1. LuScAl₂O₆ in P2₁/m: DFT-HSE06 formation enthalpy -3.42 eV/atom
2. spinel Si₃N₄: DFT-r2SCAN density 4.03 g/cc, formation energy ΔEcp relative to the most competing phases 167 meV/atom, cohesive energy of the solid 5.84 eV/atom; vs expt.: density = 4 g/cm³ (γ); Si3N4 (hexagonal): cohesive energy = 5.93 eV per atom (atomization energy from thermochemical data at 298 K)
3. BaRuO3 in P3: DFT-r2SCAN density 6.48 g/cc, formation energy ΔEcp relative to the most competing phases 16 meV/atom, cohesive energy of the solid 5.40 eV/atom
4. Ti₂MnCo₃ in R3̄m, (022̄1) surface: DFT-r2SCAN surface energy per unit area 2.45 J/m^2